DFT results

crystal & case & method & remark & result \\
\hline
OH-terminated amorphous SiO2 (4.1 OH nm⁻²) & band of the O-C stretch of CH3 bonded to O (one mode per cell) at the reacting site after the step O-H* + SiMe3(OMe) → O-SiMe2(OMe)* + CH4, 1.5 nm² cell & rev-vdW-DF2 & not checked against measurements; one small patch, and a learned potential made the glass; the product may have lower forms & out-of-plane IR intensity per cell 1.6 km/mol \\
monoclinic hafnium(IV) oxide & barium on the hafnium site next to interstitial copper (Ba(Hf)–Cu(i)), charge 0, spin 1/2, about C1 symmetry, nucleus: O with 1 Cu at 1.93 Å and 3 Hf at 2.11 to 2.22 Å, 1.93 Å from the atom with the most spin & hybrid DFT (HSE06) & - & p-orbital spin population in the atom's PAW sphere 0.079 electrons \\